DFT results

When MgCo6P4 (space group P-6m2) is calculated with r2SCAN, the magnetisation μ0M is 0.19 T and the spin polarization of the density of states at the Fermi level is 27 %.